Simulation summary

HCHO* → HCO* + H* on Rh(111) precovered with 1.3 hfac nm⁻², 1.57 nm² cell, hfac: hexafluoroacetylacetonate; RPBE//rev-vdW-DF2 (remark: the clean surface's cell may differ in width); ΔE_TS relative to the clean surface (gas-phase reference for both) 0.01 eV
the reaction Ru(C2H5)Cp(CO)2* → RuCp(CO)2* + C2H5* on Ru(10-15) precovered with 11.8 H per nm², 1.69 nm² cell; r²SCAN+rVV10//rev-vdW-DF2 (remark: the same calculation in rev-vdW-DF2 missed its lab check on clean surfaces' barriers; it binds differently on the clean surface); ΔE_TS relative to the clean surface (gas-phase reference for both) 0.81 eV